DFT results

## Sc2CSb [P63/mmc], on the lattice of Ti2CSb
r2SCAN results
calculated band gap: 0.00 eV

## CoAsO4 [C2/m, No. 12], biaxially strained by +2.4% in the (100) plane, cell otherwise fixed
r²SCAN+rVV10 results
calculated band gap: 1.72 eV

## RbCsS [P4/nmm, No. 129]
PBEsol results
calculated band gap: 2.00 eV

## Ca4Se2BrCl3 [Cm, No. 8]
r2SCAN results
calculated band gap: 3.74 eV

## BeAg2TiS4 [I-42m, No. 121]
PBEsol results
calculated band gap: 0.89 eV

## Ta2VN3 [P-62c, No. 190], cell parameters taken from Ta2NbN3
HISS+SOC results
calculated band gap: 0.00 eV

## NiAs-type niobium monosulfide
HSE06 results
calculated band gap: 0.00 eV

## MoRu [P-6m2]
HSE06 results
calculated band gap: 0.00 eV
experiment: Mo0.5Ru0.5 (alloy): band gap 0 eV (a metal, no gap)

## TaNi2Cu [I-4m2, No. 119]
HSE06 results
calculated band gap: 0.00 eV

## In2GaAl2Sb5 [R3m, No. 160], under 2 GPa
HSE12 results
calculated band gap: 0.94 eV

## Ge2Sn5Si [Cmm2, No. 35], (001) biaxial strain, ε = +3%
LDA results
calculated band gap: 0.00 eV

## Mg4PdGa [I422, No. 97]
HSE06 results
calculated band gap: 0.00 eV

## Cd2Zn2SSe3 [R3m, No. 160]
LDA+U results
calculated band gap: 0.59 eV

## Ag6AsPS8 [Pm, No. 6]
EV93 results
calculated band gap: 1.17 eV

## NaSnAlF6 [P1, No. 1]
HSE06 results
calculated band gap: 5.69 eV

## Y2C3N6 [C2/m, No. 12], (001) biaxial strain, ε = -1.5%
HISS results
calculated band gap: 4.08 eV

## MoCdInF6 [P312, No. 149]
r2SCAN results
calculated band gap: 1.97 eV

## LiNbO3-type zinc metastannate [R3c, No. 161]
DD-r²SCANH results
calculated band gap: 4.13 eV
experiment: band gap 3.4 eV

## ZrTiN [Cmmm, No. 65]
HSE06 results
calculated band gap: 0.00 eV

## CuTlSe2 [P-4m2, No. 115]
ωB97X results
calculated band gap: 3.44 eV

## B2 NiAl [Pm-3m]
BEEF-vdW results
calculated band gap: 0.00 eV
experiment: band gap 0 eV (CsCl structure, metallic, no gap)

## In3Ga4SbAs6 [Cm, No. 8]
HSE06 results
calculated band gap: 0.33 eV

## BaSrPt [I4mm, No. 107]
HSE06 results
calculated band gap: 0.00 eV

## Hf2TiAg [P4/mmm, No. 123]
HSE06 results
calculated band gap: 0.00 eV

## B2AsN [P-4m2], +1% biaxial strain in the (001) plane
HSE06 results
calculated band gap: 0.68 eV

## Sn4SiGe3 [R3m]
HSE06 results
calculated band gap: 0.00 eV

## InBNAs [R3m]
HSE12s results
calculated band gap: 0.00 eV

## Cs3SbF6 [R3]
HSE06 results
calculated band gap: 5.87 eV

## Sr2ScSbO6 [I4/m], -0.8% biaxial strain in the (110) plane
PBEsol results
calculated band gap: 3.82 eV

## aluminium telluride (Al2Te3) [Cc, No. 9]
TPSSh results
calculated band gap: 2.17 eV
experiment: Al2Te3 (phase not stated): band gap 2.5 eV

## Sr6ZrSe8 [Fm-3m, No. 225]
HSE06 results
calculated band gap: 2.78 eV

## Sr2Ag3Al [Cm, No. 8], cell parameters taken from Sr2Zn3Al
HSE06 results
calculated band gap: 0.00 eV